Task: estimate the DFT-r2SCAN result for CrNiPd2 [P4/mmm] (remark: metallic, and in good metals electrons carry most of the heat).
Answer: bulk over shear modulus 2.30, longitudinal sound speed 5.14 km/s, transverse sound speed 2.69 km/s, mean sound speed 3.01 km/s, Debye temperature 375 K and minimum lattice thermal conductivity 1.0 W/(m K)